Compound & Space group & System & Theory & Result & measured \\
\hline
Cs3GaOS2 & P21/c & (001) surface & r2SCAN & surface formation energy 0.3 J m⁻² & - \\
Zr3Pt3Sb4 & I-43d & - & r2SCAN & magnetic moment 0.0 μ_B/atom & - \\
NiCu₃SiS₅ & #1 & wavelength: 555, thickness: 200 & r2SCAN & CIE 1976 colour parameter b* -8; chroma 11; integrated solar absorptance A_sol of an optically flat surface 66 %; visible light transmittance of a film 200 nm thick 9 %; photon-energy span of the hyperbolic band 0.00 eV; reflectance contrast between polarisations at 555 nm 2 points & - \\
wolframite TaInO₄ & #13 & - & HSE06 & theoretical minimum direct band gap 5.50 eV; theoretical band gap including spin-orbit coupling 5.32 eV & - \\
Ga₂AgSbS₂ & #36 & - & r2SCAN & mass density 5.00 g/cm3; ΔE vs. competing phases 84 meV/atom; crystal binding energy relative to isolated atoms 3.27 eV atom⁻¹; density of states at the Fermi level 0.00 per eV per atom & - \\
BiLiCl₄ & #88 & - & r2SCAN+rVV10 & theoretical minimum direct band gap 4.01 eV & - \\
Al₂HgGeSb₄ & #121 & temperature: 600, bands: hse06, carriers: electrons, doping: 19 & strained cells' levels (r2SCAN, without spin-orbit coupling) & deformation potential constant E1 for electrons 3.6 eV & - \\
Fe₃Ge₂O₈ & #12 & - & r2SCAN+U & max. atomic moment 3.99 μ_B; saturation magnetization 0.00 T; energy advantage of parallel spin alignment over the best alternative arrangement -68 meV per magnetic atom & - \\
AlSnF5 & P21/c & - & TASK & theoretical bandgap 6.5 eV & - \\
27R-SiC & R3m & - & Boltzmann equation in r2SCAN & fractional contribution of intermode tunnelling to κph at T = 300 K from the phonon Boltzmann equation in r2SCAN 0.38 %; ratio of maximum to minimum directional lattice thermal conductivity at 300 K from the Boltzmann transport equation with the r2SCAN functional 1.32; lattice thermal conductivity along the least conductive direction at 300 K (BTE, r2SCAN) 302.85 W/mK; r2SCAN BTE mode-averaged phonon linewidth normalized by frequency at 300 K 0.13 %; average lattice thermal conductivity at 300 K (r2SCAN) 366.86 W/mK & SiC (phase not stated): thermal conductivity 4.9 W/(cm K) (300 K) \\
Ga₂MgSiAs₄ & #121 & - & HSE06 & magnetic moment 0.0 μ_B/atom & - \\
Nb₄CaNa₂O₈ & #13 & - & HSE06 & magnetic moment 0.0 μ_B/atom & - \\
CdAg₂SiTe₃S & #8 & - & strained cells' levels (r2SCAN, without spin-orbit coupling) & deformation potential constant E1 for electrons 6.1 eV & - \\
Ru₂B₃ & #194 & - & r2SCAN & shear modulus 192 GPa; E 477 GPa & - \\
Ni3PdO8 & R-3m & temperature: 300 & r2SCAN & lattice thermal conductivity κL in the c direction at 300 K from the phonon BTE with the r2SCAN functional 94.30 W/mK; lattice thermal conductivity enhancement on isotopic purification at 300 K (r2SCAN) 12.3 % & - \\
Cd₂Mg₆SeS₇ & #156 & - & r2SCAN & mass density 2.95 g/cm3; ΔE vs. competing phases 28 meV/atom; crystal binding energy relative to isolated atoms 3.65 eV atom⁻¹ & - \\